Computed values

When monoclinic Al2 Be1 N4 Si1 in Pc is calculated with DFT-r2SCAN, the D_calc is 3.27 g/cm3, the energy relative to the most stable decomposition products is 19 meV/atom and the cohesion energy is 5.85 eV per atom.